DFT results

Task: estimate the DFT-r2SCAN result for PbSnSi4C3Ge3 (Cm) (remark: doubtful: it includes the strain energy of another functional's geometry).
Answer: mixing enthalpy with respect to Cm Sn2Si4C3Ge3 and Cm Pb2Si4C3Ge3 105.8 meV/atom